compound; space group; functional; remark; heat of formation [eV atom⁻¹]
ZrSiC₂; P3m1; DFT-LDA; -; 0.0
LuAlSi; I41md; SevenNet-l3i5 (machine-learned potential); -; -0.5
KAlSi; P6̄m2; r2SCAN+D4; -; -0.1
MoWO₅; Amm2; HSE; -; -1.9
NbCo₄Al₅; P4/mmm; HSE; -; -0.4
FeCd₂Ag; P4/mmm; DFT-LDA; doubtful: it includes the strain energy of another functional's geometry; 0.2
Ca2PtRh3; R-3m; r²SCAN; -; -0.6
SbGa₃N₃As; P3m1; HSE; -; 0.1
BeZnBr4; I222; LAK; doubtful: it includes the strain energy of another functional's geometry; -1.2
IrRuPt₂O₈; Immm; SevenNet-l3i5 (machine-learned potential); -; -0.7
Sr2AgAu3Al6; P-6m2; GGA-PBEsol; -; -0.5
Mn₂InGa₂; Cmmm; PET-OMat-S (machine-learned potential); not the ground state; 0.1